Simulation summary

We ran rVV10 on a free-standing 2D crystal of InSb3STe5 (Cm) (2L) (remark: doubtful: the gap is so narrow that the bands may be inverted) and found that its electron band mass is 0.13 m_0.